Calculated properties

r2SCAN meta-GGA gives Ca2CrN3 (P-1) a calculated minimum direct band gap of 1.11 eV.